Simulation summary

We ran DFT (r2SCAN) on MgIn₄SnS₈ (R3m) and found that its resistivity × MFP, worst axis is 92.2 ×10⁻¹⁶ Ω m².
We ran r2SCAN+U+rVV10 on NiTeI₂ (P2₁/m) and found that its effective mass of electrons at an angle of 2° to the crystallographic c axis is 0.39 m0, its b-axis electron effective mass is 0.92 m0 and its CB effective mass me* at 2° from the a* direction is 7.2 m0.
We ran DFT (r2SCAN) on CsKU2O7 (P4/mmm) and found that its effective mass of electrons is 39.00 m0.
When GeSe (germanium selenide) (Cmcm) is calculated with r2SCAN+rVV10, the hole effective mass along c is 0.081 m0, the effective hole mass parallel to a is 0.092 m0 and the hole effective mass along the b axis is 1.0 m0.
We ran r2SCAN+rVV10 on CuSnOS (P4/nmm) and found that its unscreened Drude ħω_p is 3.23 eV, its minimum principal-axis bare plasma energy ħω_p,min is 0.68 eV, its lowest plasmon energy is 10.57 eV, its fraction of incident sunlight absorbed by an opaque specimen is 65 %, its visible light transmittance of a 10 nm film is 84 % and its energy width ΔE of the hyperbolic window is 0.40 eV.
We ran r2SCAN+U shifted to the HSE06 gap on AgNi(SO4)F (P-1) and found that its static refractive index n(0) is 1.73, its optical permittivity ε_opt is 2.99, its index of refraction at 589 nm is 1.75, its birefringence in the long-wavelength limit is 0.025, its optical birefringence at 589 nm is 0.028 and its constringence is 59.
When SrLa2ZnO5 (I4/mcm) is calculated with DFT (r2SCAN), the distance to the convex hull is 36 meV/atom, the E_coh is 5.86 eV per atom and the D_calc is 6.36 g/cm^3.
When CaAu₃Bi (Cmcm) is calculated with DFT (r2SCAN), the plasma frequency is 4.63 eV, the root-mean-square Fermi velocity is 6.55 ×10⁵ m/s, the product of electrical resistivity ρ and carrier mean free path λ is 16.3 ×10⁻¹⁶ Ω m², the ωp,min is 4.05 eV, the maximum plasma energy ħω_p is 5.30 eV and the resistivity scaling figure of merit ρλ for the best axis is 12.2 ×10⁻¹⁶ Ω m².
When MgIrGa2 (Cmcm) is calculated with DFT (r2SCAN), the Ir–Ga nearest-neighbor distance is 2.54 Å and the Mg–Ir nearest-neighbor distance is 2.68 Å.
When CdSeO₃ (cadmium selenite) (P2₁/c) is calculated with DFT (r2SCAN), the DOS effective mass md* of the conduction band is 1.9 m0, the effective DOS Nc (T = 300 K) is 6.5e+19 per cm³, the ΔE to next CB is 0.04 eV, the effective hole mass is 4.7 m0, the hole DOS effective mass is 4.6 m0 and the valence band effective density of states Nv at 300 K is 2.5e+20 per cm³.
When Ca₄AgZn₃ (Pmm2) is calculated with DFT (r2SCAN), the mean atomic volume is 26.4 Å^3/atom.
When LaOs₄B₄ (P4₂/n) is calculated with DFT (r2SCAN), the K0 is 267 GPa.
When Hf₃ZnGa₃ (C2/m) is calculated with DFT (r2SCAN), the zinc electric field gradient (Vzz) is 3.03 ×10²¹ V/m², the ηQ(Zn) is 0.48, the Zn quadrupolar coupling constant CQ (absolute value) is 8.95 MHz and the position of the highest-frequency peak in the zinc NQR spectrum is 2.58 MHz.
We ran hybrid DFT (HSE06) on CsAlO2 (Fd-3m) and found that its calculated smallest direct band-gap energy Eg,dir is 6.15 eV and its calculated energy gap including spin-orbit interaction is 6.15 eV.
When Sr2PdAgIn4 (Amm2) is calculated with DFT (r2SCAN), the number of 5p electrons per indium atom in filled states is 2.4 and the centre of gravity of the occupied In 5p states with respect to the Fermi energy is -2.40 eV.
When YZr₂Rh₂ (I4/mmm) is calculated with DFT (r2SCAN) (remark: metallic, and in good metals electrons carry most of the heat), the bulk-to-shear modulus ratio is 4.27, the longitudinal sound velocity vL is 4.67 km/s, the S-wave velocity VS is 1.97 km/s, the average elastic wave velocity vm is 2.23 km/s, the Debye temperature θD is 238 K and the minimal lattice thermal conductivity (k_min) is 0.61 W/m·K.
We ran r2SCAN+rVV10 on Mg₂HgZn₂Se₅ (I-4m2) and found that its elastic constant C11 is 90.4 GPa, its elastic constant C12 is 31.0 GPa, its elastic constant C13 is 49.7 GPa, its elastic constant C33 is 74.9 GPa, its elastic constant C44 is 26.9 GPa and its elastic constant C66 is 11.2 GPa.
When PdCuAg (C2/m) is calculated with DFT (r2SCAN), the number of 4d electrons per palladium atom in filled states is 9.5, the centre of gravity of the occupied Pd 4d states with respect to the Fermi energy is -2.43 eV, the number of 3d electrons per copper atom in filled states is 9.8, the centre of gravity of the occupied Cu 3d states with respect to the Fermi energy is -2.30 eV, the number of 4d electrons per silver atom in filled states is 9.8 and the centre of gravity of the occupied Ag 4d states with respect to the Fermi energy is -4.73 eV.
When spinel Lu₂MgS₄ is calculated with DFT (r2SCAN), the effective mass of electrons is 0.47 m0.
We ran DFT (r2SCAN) on V₆CrNi (Cmmm) and found that its elastic constant C11 is 332 GPa, its elastic constant C12 is 129 GPa, its elastic constant C13 is 139 GPa, its elastic constant C22 is 262 GPa, its elastic constant C23 is 195 GPa and its elastic constant C33 is 275 GPa.
When L12 ScPd₃ is calculated with DFT (r2SCAN), the unscreened Drude ħω_p is 4.88 eV, the lowest plasmon energy is 8.90 eV, the fraction of incident sunlight absorbed by an opaque specimen is 46 %, the visible light transmittance of a 10 nm film is 11 % and the absorptive part ε2 of the interband dielectric function averaged from 800 to 2500 nm is 9.4.
We ran DFT (r2SCAN) on Y₂Fe₃Ir₂B₄ (Fmmm) and found that its mean Bader charge on yttrium atoms is 1.76 e, its mean Bader charge on iron atoms is 0.03 e, its mean Bader charge on iridium atoms is -0.80 e and its mean Bader charge on boron atoms is -0.50 e.
When BaPdP2 (Amm2) is calculated with r2SCAN+rVV10, the Im ε_inter at ħω = 3 eV is 5.3 and the Im ε_inter at ħω = 5 eV is 6.5.
We ran DFT (r2SCAN) on TaVGeC (P-6m2) and found that its DOS at the Fermi level (SOC included) is 0.37 per eV per atom.
When SrPtO₃ (Cmcm) is calculated with DFT (r2SCAN), the ΔE(VB1–VB2) is 0.30 eV.
When K2IF (P4/nmm) is calculated with r2SCAN+rVV10, the mean Bader charge on potassium atoms is 0.85 e, the mean Bader charge on iodine atoms is -0.81 e and the mean Bader charge on fluorine atoms is -0.88 e.
When Mn2ZnGe (P4/mmm) is calculated with DFT (r2SCAN), the shear modulus is 66.1 GPa, the Young's modulus is 161 GPa, the Poisson's ratio ν is 0.22, the D_calc is 7.32 g/cm^3, the bulk modulus B is 96.4 GPa and the A^U is 0.11.
When C11H12N4O (C2/c) is calculated with r2SCAN+rVV10, the effective mass of electrons is 5.90 m0.
When VBrCl₂ (P-1) is calculated with r2SCAN+U+rVV10, the number of 3d electrons per vanadium atom in filled states is 3.4, the vanadium 3d band centre (filled states only, valence band top at zero) is -1.85 eV, the number of 4p electrons per bromine atom in filled states is 5.3, the bromine 4p band centre (filled states only, valence band top at zero) is -1.86 eV, the number of 3p electrons per chlorine atom in filled states is 5.4 and the chlorine 3p band centre (filled states only, valence band top at zero) is -2.68 eV.
We ran DFT (r2SCAN) on CaSi(PO4)2 (C2/m) and found that its DOS effective mass md* of the conduction band is 0.54 m0, its effective DOS Nc (T = 300 K) is 9.9e+18 per cm³, its ΔE to next CB is 0.90 eV, its effective hole mass is 1.8 m0, its hole DOS effective mass is 3.3 m0 and its valence band effective density of states Nv at 300 K is 1.5e+20 per cm³.
We ran DFT (r2SCAN) on MnRhAu₂ (I-4m2) and found that its Mn–Au nearest-neighbor distance is 2.81 Å, its Mn–Rh nearest-neighbor distance is 2.81 Å and its Rh–Au nearest-neighbor distance is 2.81 Å.
We ran DFT (r2SCAN) on Ca₂Sb₂O₅ (Pnma) and found that its DOS effective mass md* of the conduction band is 1.6 m0, its effective DOS Nc (T = 300 K) is 5.3e+19 per cm³, its ΔE to next CB is 0.00 eV, its effective hole mass is 0.62 m0, its hole DOS effective mass is 1.6 m0 and its valence band effective density of states Nv at 300 K is 5e+19 per cm³.